Computed values

Task: estimate the Stillinger-Weber (force field) result for β-HgS in F-43m.
Answer: isotropic shear modulus μ (Hill approximation) 24.21 GPa, modulus of elasticity (Hill average) 64.98 GPa, elastic stiffness c11 92.76 GPa, elastic stiffness c12 56.49 GPa, elastic stiffness c44 29.37 GPa and Poisson's ratio (Hill) 0.342
In the lab, HgS (F-43m) shows a C11 of 81.3 GPa (β, 300 K), a C12 of 62.2 GPa (β, 300 K) and a C44 of 26.4 GPa (β, 300 K).

Q: What does EAM (force field) give for Co3Pt in I4/mmm?
A: The isotropic shear modulus μ (Hill approximation) is 54.17 GPa, the modulus of elasticity (Hill average) is 148.8 GPa, the elastic stiffness c11 is 232.8 GPa, the elastic stiffness c12 is 174.9 GPa, the elastic stiffness c13 is 179.3 GPa and the elastic stiffness c33 is 226.0 GPa.

Task: estimate the PET-OMAD-S (machine-learned potential) result for Cu6InSn in P4/mmm, no. 123 (1/1 SL).
Answer: isotropic shear modulus μ (Hill approximation) 28.35 GPa, modulus of elasticity (Hill average) 78.74 GPa, Poisson's ratio (Hill) 0.389, polycrystalline longitudinal elastic wave velocity vl 4.085 km/s, S-wave velocity of the polycrystalline material 1.745 km/s and Debye temperature from elastic constants 245.3 K

Task: estimate the DFT-HSE06 result for Bi2O3 in P-3m1, no. 164.
Answer: isotropic shear modulus μ (Hill approximation) 28.04 GPa, modulus of elasticity (Hill average) 78.52 GPa, elastic stiffness c11 198.9 GPa, elastic stiffness c12 124.9 GPa, elastic stiffness c13 100.3 GPa and elastic stiffness c33 152.1 GPa
As measured, Bi2O3 (β (tetragonal)) has a Young's modulus of 90 GPa (490 nm film on fused quartz, (021) oriented, nanoindentation).

Task: estimate the MACE-MPA-0 (machine-learned potential) result for ordered Ag2In0.5Ga0.5 in C2/m, no. 12 (2/2 SL).
Answer: isotropic shear modulus μ (Hill approximation) 16.12 GPa, modulus of elasticity (Hill average) 44.64 GPa, Poisson's ratio (Hill) 0.385, polycrystalline longitudinal elastic wave velocity vl 3.069 km/s, S-wave velocity of the polycrystalline material 1.329 km/s and Debye temperature from elastic constants 168.4 K

Q: What does MACE-MPA-0 (machine-learned potential) give for Fe3Pt4Ni in I4/mmm, no. 139?
A: The isotropic shear modulus μ (Hill approximation) is 88.01 GPa, the modulus of elasticity (Hill average) is 231.7 GPa, the elastic stiffness c11 is 316.9 GPa, the elastic stiffness c12 is 186.3 GPa, the elastic stiffness c13 is 168.5 GPa and the elastic stiffness c33 is 239.4 GPa.

Task: estimate the PET-MAD-S 1.6 (machine-learned potential) result for HfZrCu2SnSiP2 in Pmm2 (1 + 1 superlattice).
Answer: isotropic shear modulus μ (Hill approximation) 74.52 GPa, modulus of elasticity (Hill average) 187.3 GPa, largest normal-mode wavenumber at the simulation cell's Brillouin-zone center 349.2 cm-1, Poisson's ratio (Hill) 0.257, polycrystalline longitudinal elastic wave velocity vl 5.416 km/s and S-wave velocity of the polycrystalline material 3.098 km/s

Task: estimate the MACE-MPA-0 (machine-learned potential) result for TaNbAs4 in P2/m (1 + 1 superlattice).
Answer: isotropic shear modulus μ (Hill approximation) 79.49 GPa, modulus of elasticity (Hill average) 201.2 GPa, Poisson's ratio (Hill) 0.266, polycrystalline longitudinal elastic wave velocity vl 5.336 km/s, S-wave velocity of the polycrystalline material 3.015 km/s and Debye temperature from elastic constants 379.9 K

Task: estimate the SevenNet-l3i5 (machine-learned potential) result for Nb5Mn in Cmmm.
Answer: isotropic shear modulus μ (Hill approximation) 21.41 GPa, modulus of elasticity (Hill average) 61.72 GPa, Poisson's ratio (Hill) 0.442, polycrystalline longitudinal elastic wave velocity vl 4.956 km/s, S-wave velocity of the polycrystalline material 1.600 km/s and Debye temperature from elastic constants 210.1 K

Q: What does PET-MAD-S 1.6 (machine-learned potential) give for In4HgSeS2 in P2/m, no. 10?
A: The isotropic shear modulus μ (Hill approximation) is 17.93 GPa, the modulus of elasticity (Hill average) is 47.63 GPa, the largest normal-mode wavenumber at the simulation cell's Brillouin-zone center is 172.5 cm-1, the Poisson's ratio (Hill) is 0.328, the polycrystalline longitudinal elastic wave velocity vl is 3.203 km/s and the S-wave velocity of the polycrystalline material is 1.619 km/s.

Q: What does Stillinger-Weber (force field) give for ordered Zn0.5Cd0.5S0.25Se0.25Te0.5 in C2, no. 5 (1/1 SL)?
A: The isotropic shear modulus μ (Hill approximation) is 29.26 GPa, the modulus of elasticity (Hill average) is 75.91 GPa, the largest normal-mode wavenumber at the simulation cell's Brillouin-zone center is 408.0 cm-1, the Poisson's ratio (Hill) is 0.297, the polycrystalline longitudinal elastic wave velocity vl is 4.293 km/s and the S-wave velocity of the polycrystalline material is 2.307 km/s.

Q: What does EAM (force field) give for Co10CuPd in P-6m2, no. 187 (1/1 SL)?
A: The isotropic shear modulus μ (Hill approximation) is 59.30 GPa, the modulus of elasticity (Hill average) is 159.8 GPa, the elastic stiffness c11 is 249.9 GPa, the elastic stiffness c12 is 150.4 GPa, the elastic stiffness c13 is 114.7 GPa and the elastic stiffness c33 is 311.2 GPa.